- GeBiSb3Te7 (space group P3m1), neutral Sb interstitial, 36-atom cell: rev-vdW-DF2 largest displacement magnitude among host-lattice atoms 0.447 Å
- trigonal ordered Cd0.25Zn0.75O (space group P3m1), (11-20) surface plane, 8.2 Å thick film: PBE+D3 EA 4.85 eV
- tetragonal Ga2InPAs2 (space group I-4m2), (100) surface plane, 8.1 Å thick film: GGA-PBE (remark: doubtful: it includes the strain energy of another functional's geometry) γ_surf 0.52 J m⁻²
- tetragonal CaCdF4 (space group P4/mmm), (101) surface plane, 12.7 Å thick film: GGA-PBE γ_surf 0.34 J m⁻²
- tetragonal ordered Al0.5Ga0.5P (space group P-4m2): LDA bulk modulus 87 GPa
- orthorhombic Au2CuSn3 (space group Cmc21): GGA-PBEsol electronic density of states near the Fermi level (within about 0.4 eV) 0.358 states/eV per atom
- Hf5S9Se (space group P3m1), neutral S vacancy (site 8 of 9), 45-atom cell, from the pure elements: PBE+D3(BJ) energy of formation 4.13 eV
- orthorhombic Ca2MgPtPd (space group Imm2), (100) surface plane, 4.3 Å thick film: SevenNet-l3i5 (machine-learned potential) γ_surf 0.67 J m⁻²